1. Lu$_{2}$Co$_{3}$NiSi$_{4}$ (C222): BEEF-vdW (remark: doubtful: it includes the strain energy of another functional's geometry) formation energy -0.7 eV/atom
2. Ruddlesden–Popper K$_{3}$Cd$_{2}$F$_{7}$: TM (remark: doubtful: it includes the strain energy of another functional's geometry) formation energy -2.5 eV/atom
3. Ce$_{6}$IrO$_{12}$ (R$\bar{3}$): GGA-PBEsol formation energy -3.1 eV/atom
4. SrIrRu (Imma): r²SCAN formation energy 0.0 eV/atom